Simulation summary

r2SCAN meta-GGA gives interstitial O at the asymmetric 53° grain boundary (12 -10 -2 3)/(-4 -6 10 13) in hcp Ru (MLFF-screened site, rank 47 out of 161 counting from the most stable, areal solute concentration 0.77 atoms/nm²) a shortest O-Ru distance of 1.98 Å, a Bader charge of the O solute of -1.02 e and a Voronoi volume of the O solute of 10.2 Å³.